First-principles data

At the rev-vdW-DF2 level, solid Ti(C5Me5)(C3H3N2)Cl2 (C3H3N2 has SMILES c1cn[n-]c1) (molecular crystal, space group P21/c, 4 formula units per primitive cell) shows a ⟨Ti–Cl⟩ of 2.304 Å, a ⟨Ti–N⟩ of 2.048 Å, a ⟨Ti–C⟩ of 2.372 Å, a shortest intermolecular d(C···H) of 2.64 Å, a shortest intermolecular d(Cl···H) of 2.78 Å and a shortest intermolecular d(N···H) of 2.68 Å.
At the r2SCAN + T-matrix level, Hf on C's site in 4H-SiC (space group P63mc) (4H polytype, hexagonal (h) C site, neutral, Hf relaxed off the site, like an interstitial beside a vacancy) (remark: not checked against measurements) shows a resonance frequency for phonon scattering of 2.9 THz.
According to r²SCAN, P substituting for Ti in an off-center position in TiSi2 (titanium disilicide) (space group Fddd, orthorhombic) (a shortest, b intermediate, c longest) has a relaxation volume V_rel calculated with a supercell of 192 lattice sites of 7.7 Å^3, a d_min(defect–Si) of 2.21 Å, an off-center displacement of the P defect atom of 0.76 Å and a Bader charge on the P point-defect atom of -1.40 e.
At the rev-vdW-DF2 on r2SCAN+rVV10 geometries level, one Sn atom on free-standing graphene with a divacancy whose 4 rim atoms are replaced by O (remark: not checked against measurements) shows a barrier to cross the sheet from its landing position of 1.87 eV.